DFT results

HSE predicts that P on Si's site next to a vacancy of O in HfSiO4 (I41/amd) (in its lowest form at each charge) (remark: not checked against measurements) has a lowest principal value of the elastic dipole tensor for q = -1, E$_F$ = E$_{VBM}$ (positive = expansive) of 1.4 eV, an elastic dipole P$_{mid}$ (intermediate eigenvalue, positive for outward expansion of the crystal), charge -1, E$_F$ = VBM of 1.6 eV and a P$_{max}$(q = -1, E$_F$ = E$_{VBM}$), largest eigenvalue of the elastic dipole tensor (positive = expansion) of 5.0 eV. rev-vdW-DF2 gives CCCCC* dissociation into CCC* and C2* on Mo(110) (remark: not checked against measurements) a ΔE$_r$ (each adsorbed species calculated separately) of -0.85 eV. RPBE-D3//r²SCAN+rVV10 gives NF$_3$ on a fluorinated monoclinic HfO$_2$(001) slab with 7.6 F in bridging sites per nm² (molecularly adsorbed at 0.95 per nm²) (remark: not checked against measurements; one of several forms of this termination; the surface is metastable, as it has a lower form; at best metastable, as a reacted form is lower in r2SCAN+rVV10) an energy of adsorption, negative when adsorption is favorable of -0.16 eV. rev-vdW-DF2//r²SCAN+rVV10 predicts that O$_2$ adsorbed on hydroxylated wurtzite ZnO(0001) with 5.6 bridging OH per nm² (molecularly adsorbed at 0.92 per nm²) (remark: not checked against measurements; the slab has an unscreened polarization field) has an energy of adsorption, negative when adsorption is favorable of -0.14 eV. HSE06 ΔSCF on r²SCAN+rVV10 geometries gives a surface Al atom (bonded to F and 4 O, and to O of the adsorbate; 1.7 Å below the adsorbate-free surface's top heavy atom) beside intact adsorbed EtOH on amorphous Al2O3 with 7.2 F per nm² (coverage 0.90 per nm²) (remark: its lab check passed, but had no case like this; one small patch, and a learned potential made the glass; the surface is metastable, as it has a lower form) an Al 2p3/2 binding energy shift relative to the substrate peak of 0.69 eV. ωB97M-V/SMD//B3LYP-D4 with no outer waters gives the [VF$_2$(OH)(H$_2$O)$_3$]⁺ cation in water (S = 1/2 state in an octahedral environment) a partial charge on V from IAO population analysis of 1.63 e, an average intrinsic atomic orbital (IAO) charge per F ligand of -0.53 e, an IAO group charge averaged over the water ligands of 0.20 e, a sum of IAO atomic charges over the OH ligand of -0.19 e, a most positive IAO partial charge among the hydrogen atoms of 0.454 e and a spin population at the V center of 1.03. RPBE gives off-center W_Si in ZrSi$_2$ (#63) (4c Si position, closest atom Si at 2.39 Å) (remark: not checked against measurements) a formation energy above that of the most favorable W site, at the Zr-rich extreme where the formation energy of a native defect falls to zero of 0.00 eV, a formation energy above that of the most favorable W site, at the Si-rich extreme where the formation energy of a native defect falls to zero of 3.55 eV and a relative formation energy of W (most stable site = 0) at chemical potentials midway between the two limits of 1.34 eV. PBEsol (partly with r²SCAN force constants) + T-matrix and Boltzmann transport gives the hydrogen interstitial in c-BN (charge state +1, free-carrier scattering neglected) (remark: the same calculation in r2SCAN missed its lab check on dopants that give free carriers; the defect's scattering is probably a little low; from a small supercell, whose images affect the defect strongly; rough, as an atom is too loosely held to be harmonic) a defect density required to reduce the lattice thermal conductivity by 10% at 300 K of 7.6e+18 cm^-3 and a defect density required to reduce the lattice thermal conductivity by 50% at 300 K of 1.2e+20 cm^-3. r²SCAN+rVV10 gives sphalerite-structure GaN:(Sr,Ti) with 8.33 at.% Sr and 8.33 at.% Ti relative to all cations (fully relaxed, single Ga$_{40}$Sr$_4$Ti$_4$N$_{48}$ SQS) a cell volume normalised by the number of cation sites of 24.01 Å^3. r²SCAN gives Mg on the Si site at the (110) twin boundary in MnP-type NiSi (substitutional at a Si site 1.9 Å from the GB plane, one solute per 0.68 nm²) (remark: not checked against measurements) a ΔE$_{seg}$ from a substitutional site in bulk NiSi (negative = attractive) of -0.05 eV. r²SCAN+rVV10 predicts that substitutional Ru on the W site in freestanding 2H-WSe$_2$ monolayer (remark: such values missed their lab check) has a (0/-) charge transition level above the VBM of 1.62 eV, a (0/-) charge transition level below the CBM of 0.08 eV and a vacuum-referenced (0/-1) charge transition level of -3.72 eV. PBEsol (partly with r²SCAN force constants) + T-matrix and Boltzmann transport predicts that zinc replacing gallium in alpha-GaN (q = -1, without phonon-carrier scattering, orientational average) (remark: the same calculation in r2SCAN missed its lab check on dopants that give free carriers; the defect's scattering is probably a little low) has a defect density required to reduce the lattice thermal conductivity by 10% at 300 K of 3.7e+19 cm^-3 and a defect density required to reduce the lattice thermal conductivity by 50% at 300 K of 7.1e+20 cm^-3. r²SCAN-D4//PBE0-D3(BJ) predicts that the gas-phase reaction In(OMe) → InH + HCHO (remark: not checked against measurements) has an enthalpy of reaction at 298 K of 197.1 kJ/mol. r²SCAN ΔSCF on r²SCAN+rVV10 geometries predicts that a surface O atom (bonded to Si, and to Hf of the adsorbate; 0.3 Å below the adsorbate-free surface's top heavy atom) beside the adsorbed product of the step O-HfCl3* + N2H4 → O-HfCl2(NHNH2)* + HCl (earlier: HfCl4 binds at O-H and loses Cl as HCl) on (101) face of alpha-cristobalite SiO$_2$ carrying 4.9 hydroxyls per square nanometre as single silanols (coverage = 0.61/nm2) (remark: its lab check passed, but had no case like this; the product may have lower forms) has an O 1s BE (vs. E$_{vac}$ of the adsorbate-free surface, one-point calibration to experiment) of 536.96 eV, an O 1s binding energy shift relative to the substrate peak of -1.01 eV, a ΔBE_initial(O 1s) vs. substrate peak of -0.39 eV and an O 1s core-level shift from the substrate line (final-state part only) of -0.62 eV. ωB97M-V/C-PCM//B3LYP-D4 gives Zn-O bond cleavage in Zn(OH)(H$_2$O)$_2$-OZn(OH)(H$_2$O)$_2$ (a cluster model for In, Ga, Zn or Sn oxides such as IGZO or ITO) by H$_2$PO$_4$⁻ in aqueous solution (plus 3 explicit H2O, etchant conc. 1 M, route beginning with attachment of the incoming group to the metal) (remark: this method missed its lab check; no saddle was found, so a constrained structure stands in for it; includes the metal's uptake of water; the metal may hold too few waters; forms with a further bridge, which can be much lower, were left out) a ΔG$_{TS2}$ relative to the free reactants (Zn-O bond forming, T = 25 °C) of -11.6 kJ/mol. LAK gives CaAg (#63) (remark: not checked against measurements) an a-axis ρ₀λ figure of merit in the constant-mean-free-path approximation of 16.4 ×10⁻¹⁶ Ω m², a product of bulk resistivity and electron mean free path for current along b, with constant mean free path of 14.8 ×10⁻¹⁶ Ω m², a (ρ₀λ)_c, constant mean free path of 10.1 ×10⁻¹⁶ Ω m² and a direction-averaged ρ₀λ product (constant mean free path approximation) of 13.2 ×10⁻¹⁶ Ω m². r²SCAN (VASP) gives Bi on Si's site at the extrinsic stacking fault on (111) in Si (Fd-3m) (charge 0, with its carrier, as in a heavily doped crystal) (remark: not checked against measurements) an E$_{seg}$ at the site nearest the fault plane, negative for binding of -0.011 eV and a segregation energy at the lowest-energy site near the fault (negative = bound) of -0.042 eV. rev-vdW-DF2 predicts that CH$_3$N(ads) → CH$_2$N(ads) + H(ads) on Si-terminated IrSi(011) (axes b < a < c) has a C-H bond length in the transition state (breaking bond) of 1.55 angstrom, a transition-state imaginary-mode wavenumber with immobile slab atoms, sign dropped of 808 cm⁻¹, a transition-state net Bader charge of the adsorbate of -1.15 e and a ZPE correction to the forward barrier of -0.14 eV. r²SCAN predicts that nickel replacing tin in cassiterite (SnO$_2$) (in the q = 0 charge state) (remark: such values missed their lab check, which had only other elements) has a Sn 3d binding-energy shift from the defect-free crystal in the initial-state approximation (average of 2 atoms 3.1 Å from the defect center) of -0.01 eV, a Sn 3d binding-energy shift from the defect-free crystal in the initial-state approximation (average of 3 atoms 3.7 Å from the defect center) of 0.01 eV and a Sn 3d XPS binding energy shift from the pristine host (initial-state approximation, one atom 4.8 Å away from the defect center) of -0.03 eV. PBEsol ΔSCF on HSE06 geometries predicts that an O atom (bonded to 2 Si at 1.66 to 1.70 Å and 1 Ga at 2.12 Å; 1.5 Å into the amorphous SiO2 from the interface) in a stack of a-SiO$_2$/β-Ga$_2$O$_3$($\bar{2}$01) (remark: atoms' shifts narrowly missed their lab check; one small model of the interface; includes this model's interface dipole) has an O 1s binding energy shift with respect to the average peak position within the β-Ga$_2$O$_3$ of 1.76 eV, an initial-state part of the O 1s shift (relative to the mean line inside the β-Ga2O3) of 0.87 eV and a final-state (screening) part of the O 1s shift (relative to the mean line inside the β-Ga2O3) of 0.89 eV. r²SCAN gives an O atom (bonded to 2 In and 1 Ga at 1.87 to 2.17 Å) in underdense amorphous InGaZnO$_4$ of density 5.53 g/cm³ (quenched structure 4, no defects) (remark: such values missed their lab check; a learned potential made the glass) a ¹⁷O QCC (C_Q) of 3.21 MHz and a η (EFG) of 0.79. r²SCAN+rVV10//rev-vdW-DF2 predicts that the dissociation of Si$_2$H$_6$* into SiH$_3$SiH$_2$* and H* on the Si-terminated C54 TiSi$_2$(111) surface precovered with 8.8 Br atoms/nm² (cell cross-section 1.36 nm^2) (remark: the same calculation in rev-vdW-DF2 missed its lab check on clean surfaces' barriers; the layer has a lower arrangement that the search missed; the surface itself rearranges; the search may have missed a lower arrangement of the layer; may include a further rebuilding of the surface; the layer is metastable; it binds differently on the clean surface) has a ΔΔE_TS (covered − clean, each vs. gas phase) of 1.90 eV. RPBE + a Boltzmann size-effect model gives LuIr$_3$B$_2$ (#191) ((10$\bar{1}$0) single crystal, in-plane transport perpendicular to [0001], fully diffuse surface scattering (p = 0)) (remark: not checked against measurements; its bulk resistivity comes from a calculation that missed its lab check; the phonons aren't converged; the lattice has imaginary phonons at 295 K in one or more functionals) a resistivity at 295 K for a film thickness of 5 nm of 147 μΩ-cm, a resistivity at 295 K for a film thickness of 10 nm of 131 μΩ-cm and a resistivity at 295 K for a film thickness of 20 nm of 123 μΩ-cm. r²SCAN gives the undissociated 60° dislocation in AlP (#216) (Burgers vector 1/2⟨110⟩, line along ⟨110⟩, glide plane (111), core structure: glide set, with a 5/7 ring and a single period, dipole array with cores 19 Å apart) (remark: not checked against measurements) a θ$_{min}$ at the Al core of 93 degrees, a widest bond angle at the aluminum core of 141 degrees, a minimum Voronoi atomic volume deviation from the bulk value in the Al dislocation core of -6.6 % and a max[(V$_{Voronoi}$ − V$_{bulk}$)/V$_{bulk}$] over atoms at the Al core of 20.8 %.